DFT results

formula, system, functional, remark, "defect-induced Ge 2p core-level binding-energy shift without final-state effects, for an individual atom 0.9 Å from the defect centre [eV]", "defect-induced Ge 2p core-level binding-energy shift without final-state effects, for an individual atom 2.7 Å from the defect centre [eV]", "defect-induced Ge 2p core-level binding-energy shift without final-state effects, for an individual atom 3.0 Å from the defect centre [eV]", "defect-induced Ge 2p core-level binding-energy shift without final-state effects, for an individual atom 3.1 Å from the defect centre [eV]", "defect-induced Hf 4f core-level binding-energy shift without final-state effects, for an individual atom 3.3 Å from the defect centre [eV]", "defect-induced O 1s BE shift without final-state effects (one atom 3.5 Å from the defect center, lower signed value of the 2 site types there) [eV]"
HfO2 on Ge(001), "Ge dangling bond (backed by three Ge) with added F (charge 0; at the interface; nearest its centre are F at 0.9 Å, Ge at 0.9 Å and Ge at 2.7 Å) in a stack", PBEsol on HSE06 geometries, atoms' shifts narrowly missed their lab check; one small model of the interface, 0.54, 0.02, 0.10, 0.12, 0.14, -0.09